| Compound | Space group | System | Functional | Remark | Activation energy for migration along [100] neglecting zero-point energy [eV] | Energy barrier to diffusion along [100] with zero-point correction [eV] |
|---|---|---|---|---|---|---|
| ZrSi2 | Cmcm | Ar migration by the interstitial mechanism, at rest Ar takes a site of Si and pushes that atom out | r2SCAN meta-GGA | not checked against measurements; the small cell strains the saddle, raising its energy; reaching this path from the most stable site may cost more | 0.80 | 0.78 |